## Al substituting for Cu at the asymmetric 37° grain boundary (-4 -3 5)/(-1 0 1) in θ-CuAl2, most favorable arrangement found at an antisite density of 6.94 nm⁻²
RPBE results
remark: not checked against measurements; a lower structure may exist
segregation energy averaged over the antisite atoms (from a substitutional site in bulk CuAl2, negative = favourable): -0.22 eV